Q: What does r2SCAN+U shifted to the HSE06 gap give for K3MoF8 [C2/c]?
A: The refractive index at long wavelengths is 1.53, the electronic permittivity is 2.35, the refractive index at 589 nm is 1.55, the birefringence at long wavelengths is 0.024, the birefringence at 589 nm is 0.026 and the Abbe number is 49.

Task: estimate the r2SCAN+U shifted to the HSE06 gap result for La4NiAl3O12 [I4/mmm].
Answer: refractive index at long wavelengths 2.13, electronic permittivity 4.52, refractive index at 589 nm 2.21, birefringence at long wavelengths 0.098, birefringence at 589 nm 0.136 and onset of direct absorption at 1 per μm 2.48 eV

Task: estimate the r2SCAN+rVV10 shifted to the HSE06 gap result for C11H10CrO3 [P21/m].
Answer: refractive index at long wavelengths 1.87, electronic permittivity 3.51, refractive index at 589 nm 1.94, birefringence at long wavelengths 0.058, birefringence at 589 nm 0.095 and Abbe number 18

Task: estimate the r2SCAN+U+rVV10 shifted to the HSE06 gap result for GdCrCl6 [C2].
Answer: refractive index at long wavelengths 1.85, electronic permittivity 3.41, refractive index at 589 nm 1.89, birefringence at long wavelengths 0.045, birefringence at 589 nm 0.050 and Abbe number 28

Q: What does r2SCAN shifted to the HSE06 gap give for gamma-silver sulfide iodide?
A: The refractive index at long wavelengths is 2.63, the electronic permittivity is 6.91, the refractive index at 589 nm is 2.99, the birefringence at long wavelengths is 0.024, the birefringence at 589 nm is 0.051 and the onset of direct absorption at 1 per μm is 2.00 eV.

Q: What does r2SCAN+rVV10 shifted to the HSE06 gap give for C28H32ClCuN8S4 [I-4]?
A: The refractive index at long wavelengths is 1.79, the electronic permittivity is 3.20, the refractive index at 589 nm is 1.84, the birefringence at long wavelengths is 0.050, the birefringence at 589 nm is 0.064 and the Abbe number is 21.

Task: estimate the r2SCAN shifted to the HSE06 gap result for Ba2ZnAlF9 [Pnma].
Answer: refractive index at long wavelengths 1.50, electronic permittivity 2.24, refractive index at 589 nm 1.50, birefringence at long wavelengths 0.002, birefringence at 589 nm 0.002 and Abbe number 110

Q: What does r2SCAN shifted to the HSE06 gap give for UFeH6 [C2/m]?
A: The refractive index at long wavelengths is 2.80, the electronic permittivity is 7.84, the refractive index at 589 nm is 3.03, the birefringence at long wavelengths is 0.138, the birefringence at 589 nm is 0.170 and the onset of direct absorption at 1 per μm is 2.47 eV.

Q: What does r2SCAN+rVV10 shifted to the HSE06 gap give for C7H3Br2N [C2/m]?
A: The refractive index at long wavelengths is 1.88, the electronic permittivity is 3.54, the refractive index at 589 nm is 1.94, the birefringence at long wavelengths is 0.469, the birefringence at 589 nm is 0.530 and the Abbe number is 20.

Task: estimate the r2SCAN+rVV10 shifted to the HSE06 gap result for C12H10Br2CdN4S4 [P21212].
Answer: refractive index at long wavelengths 1.92, electronic permittivity 3.70, refractive index at 589 nm 1.99, birefringence at long wavelengths 0.197, birefringence at 589 nm 0.229 and Abbe number 19

Task: estimate the r2SCAN+U shifted to the HSE06 gap result for KFeTi2O6 [C2/c].
Answer: refractive index at long wavelengths 1.90, electronic permittivity 3.62, refractive index at 589 nm 1.96, birefringence at long wavelengths 0.072, birefringence at 589 nm 0.084 and Abbe number 22

Task: estimate the r2SCAN+rVV10 shifted to the HSE06 gap result for C16H14N4 [P-1].
Answer: refractive index at long wavelengths 1.89, electronic permittivity 3.57, refractive index at 589 nm 1.98, birefringence at long wavelengths 0.476, birefringence at 589 nm 0.584 and Abbe number 11